At the ωB97X-D3(BJ) level, the gas-phase abstraction Mo(PhEt)2 + CH3 → Mo(cyclo[C(CH2CH2)CHCHCHCHCH])(PhEt) + CH4 (PhEt: ethylbenzene) shows a Hirshfeld atomic charge of molybdenum in product 1 of 0.24 e, a r_C–H (new bond in product 2) of 1.10 Å, a Mayer bond order between the newly bonded C and H atoms in the second product of 1.00 and a Hirshfeld atomic charge of C in the second reaction product of -0.17 e.